rhombohedral Bi3ScS6 (R-3, #148), vanadium at the Sc position by the study of a defect (r²SCAN, against HSE06's band edges) -> E_f(defect) at EF = (EV + EC)/2 for the most favorable chemical potentials 0.17 eV
rhombohedral MgZrO3 (magnesium zirconate) (R3c, #161), Na interstitial (Na_i) by the study of a defect (r²SCAN, against HSE06's band edges, with one trapped carrier's self-interaction removed) -> E_f(defect) at EF = (EV + EC)/2 for the most favorable chemical potentials 0.60 eV, Na_i formation energy (EF at midgap, elemental Na reference) 0.49 eV
rhombohedral HgCd2O3 (R-3m, #166), Na at the Hg position (Na_Hg) by the study of a defect (r²SCAN, against HSE06's band edges) -> E_f(defect) at EF = (EV + EC)/2 for the most favorable chemical potentials 2.33 eV, defect formation energy E_f (most stable site, EF at mid-gap, growth conditions favoring the defect) 2.33 eV
orthorhombic YScO3 (yttrium scandate) (Ibca, #73), P interstitial (P_i) by the study of a defect (r²SCAN, against HSE06's band edges) -> E_f(defect) at EF = (EV + EC)/2 for the most favorable chemical potentials 2.82 eV, energy to form the interstitial from its elemental reservoir at a mid-gap Fermi level 2.75 eV
SnPOF7 (Pbca), Ga on Sn's site by the study of a defect (r²SCAN+rVV10, against HSE06's band edges) -> E_f(defect) at EF = (EV + EC)/2 for the most favorable chemical potentials 2.25 eV
tetragonal MgHg2Cd2Se5 (I-4m2, #119), F interstitial (F_i) by the study of a defect (r²SCAN+rVV10, against HSE06's band edges) -> E_f(defect) at EF = (EV + EC)/2 for the most favorable chemical potentials 1.19 eV, energy to form the interstitial from its elemental reservoir at a mid-gap Fermi level -3.18 eV
cubic In4SnSe4 (Pa-3, #205), Pd interstitial (Pd_i) by the study of a defect (r²SCAN, against HSE06's band edges) -> E_f(defect) at EF = (EV + EC)/2 for the most favorable chemical potentials 1.50 eV, energy to form the interstitial from its elemental reservoir at a mid-gap Fermi level 0.57 eV
Pb2Ti3O8 (C2/m), Y on Ti's site by the study of a defect (r²SCAN+rVV10, against HSE06's band edges) -> E_f(defect) at EF = (EV + EC)/2 for the most favorable chemical potentials 0.67 eV, defect formation energy E_f (most stable site, EF at mid-gap, growth conditions favoring the defect) 0.67 eV
alpha-zirconium tungstate, Si interstitial (Si_i) by the study of a defect (r²SCAN, against HSE06's band edges) -> E_f(defect) at EF = (EV + EC)/2 for the most favorable chemical potentials 0.87 eV, energy to form the interstitial from its elemental reservoir at a mid-gap Fermi level -3.86 eV
4H-silicon carbide, Fe at the Si position (Fe_Si) by the study of a defect (r²SCAN, against HSE06's band edges) -> E_f(defect) at EF = (EV + EC)/2 for the most favorable chemical potentials 3.16 eV
monoclinic Ca6Ge2O (P2_1/c, #14), Ni interstitial (Ni_i) by the study of a defect (r²SCAN, against HSE06's band edges) -> E_f(defect) at EF = (EV + EC)/2 for the most favorable chemical potentials 0.79 eV, energy to form the interstitial from its elemental reservoir at a mid-gap Fermi level 0.54 eV
monoclinic Mg2Ge2As3P (C2, #5), Fe interstitial (Fe_i) by the study of a defect (r²SCAN, against HSE06's band edges) -> E_f(defect) at EF = (EV + EC)/2 for the most favorable chemical potentials 3.01 eV, energy to form the interstitial from its elemental reservoir at a mid-gap Fermi level 1.99 eV